Calculated properties

LaOs2 in P63/mmc by DFT (r2SCAN) -> Fermi-level density of states g(EF) in the presence of SOC 0.94 per eV per atom, atomization energy per atom with SOC 6.56 eV atom⁻¹
La8AgSn2 in C2/m by DFT (r2SCAN) -> Fermi-level density of states g(EF) in the presence of SOC 1.04 per eV per atom
Y6Ge3TeSe2 in C2/m by r²SCAN+rVV10 -> Fermi-level density of states g(EF) in the presence of SOC 0.13 per eV per atom
PtTe2I in C2/m by r²SCAN+rVV10 -> Fermi-level density of states g(EF) in the presence of SOC 0.41 per eV per atom
Hf2PdPt9 in P4/mmm by DFT (r2SCAN) -> Fermi-level density of states g(EF) in the presence of SOC 0.73 per eV per atom
NpSi3 in Pm-3m by DFT (r2SCAN) -> Fermi-level density of states g(EF) in the presence of SOC 0.55 per eV per atom
Ca2PdAu in P21/m by DFT (r2SCAN) -> Fermi-level density of states g(EF) in the presence of SOC 0.36 per eV per atom
Mg3RuPt12 in P4/mmm by DFT (r2SCAN) -> Fermi-level density of states g(EF) in the presence of SOC 0.84 per eV per atom, atomization energy per atom with SOC 5.01 eV atom⁻¹
Na3MnSn3Se8 in R-3m by r²SCAN+rVV10 -> Fermi-level density of states g(EF) in the presence of SOC 0.27 per eV per atom
MgIr2In2 in Immm by DFT (r2SCAN) -> Fermi-level density of states g(EF) in the presence of SOC 0.35 per eV per atom
ordered PtGe0.5Si0.5 in Pmc21 by DFT (r2SCAN) -> Fermi-level density of states g(EF) in the presence of SOC 0.23 per eV per atom
UCo2Si2 in I4/mmm by DFT (r2SCAN) -> Fermi-level density of states g(EF) in the presence of SOC 0.65 per eV per atom